DFT results

- silicon (100) surface in the 2×1 reconstruction with one fluorine atom at each end of every dimer, etch step (*O)2(*SiF)SiF + HF(g) → (*O)(*SiF)SiF2 + *OH (HF breaking the Si-O back bond; O inserted in two of its back bonds), periodic slab with a lateral area of 1.18 nm²: r2SCAN+rVV10 Δμ⊥ per cell (initial surface → adsorbed products, outward positive) 0.20 e Å
- amorphous SiO2 with 4.1 F per nm², etch step (*O)SiF3 + CF2(g) → SiF3-CF2-*O (CF2 inserting into the Si-O back bond; once the site has reacted with 1 HF), at a site with one Si that starts bonded to F at 1.56, F at 1.57, F at 1.57 and O at 1.61 Å, whose 1.61 Å bond breaks, 1.45 nm² cell: r2SCAN+rVV10 (remark: one patch of a glass that a learned potential made; one site of one small amorphous model; the surface is metastable, as it has a lower form) transition-state shift in the cell's outward dipole moment, referenced to the surface before the step -0.06 e Å, Δμ⊥ per cell (initial surface → adsorbed products, outward positive) -0.10 e Å